## C8H24InPSi2 (P-1)
r2SCAN+rVV10 results
nearest-neighbour C–H distance: 1.09 Å
nearest-neighbour Si–C distance: 1.87 Å
nearest-neighbour In–C distance: 2.18 Å
nearest-neighbour Si–P distance: 2.25 Å

## MgRu3B4 (magnesium ruthenium boride) (Cmcm)
r²SCAN results
shortest B–B distance: 1.97 Å
nearest-neighbour Ru–B distance: 2.15 Å
nearest-neighbour Mg–B distance: 2.64 Å

## V3Zn (Cmmm)
r²SCAN results
shortest V–V distance: 2.53 Å
shortest Zn–Zn distance: 2.53 Å

## Ca2P (calcium phosphide) (Fm-3m)
r2SCAN+rVV10 results
nearest-neighbour Ca–P distance: 2.94 Å

## Pd-Zn-Bi compound Pd9ZnBi2 (P4/mmm)
r²SCAN results
shortest Pd–Pd distance: 2.73 Å
nearest-neighbour Pd–Zn distance: 2.73 Å
nearest-neighbour Pd–Bi distance: 2.83 Å

## Co2Zn2B (cobalt zinc boride) (P4/mbm)
r²SCAN results
nearest-neighbour Co–B distance: 1.98 Å
nearest-neighbour Co–Zn distance: 2.42 Å

## Sr-Ir-In compound Sr2Ir2In (C2/c)
r²SCAN results
shortest Ir–Ir distance: 2.48 Å
nearest-neighbour Ir–In distance: 2.75 Å
nearest-neighbour Sr–Ir distance: 3.13 Å

## La2Rh4GaP3 (lanthanum rhodium gallium phosphide) (P-4m2)
r²SCAN results
nearest-neighbour Rh–P distance: 2.37 Å
nearest-neighbour Rh–Ga distance: 2.45 Å
nearest-neighbour La–Rh distance: 3.16 Å

## Y-Mg-Pd compound YMg9Pd2 (I41/amd)
r²SCAN results
nearest-neighbour Mg–Pd distance: 2.77 Å
shortest Mg–Mg distance: 2.84 Å
nearest-neighbour Y–Mg distance: 3.56 Å

## C15H14FNO4 (Pc)
r2SCAN+rVV10 results
nearest-neighbour C–H distance: 1.08 Å
nearest-neighbour C–O distance: 1.21 Å
nearest-neighbour C–N distance: 1.38 Å
shortest C–C distance: 1.39 Å
nearest-neighbour C–F distance: 1.39 Å

## Sb4Te3 (R-3m)
r2SCAN+rVV10 results
shortest Sb–Sb distance: 2.91 Å
nearest-neighbour Sb–Te distance: 3.00 Å

## Cs2PtBr4 (cesium platinum bromide) (P4/mmm)
r2SCAN+rVV10 results
nearest-neighbour Pt–Br distance: 2.45 Å
nearest-neighbour Cs–Br distance: 3.64 Å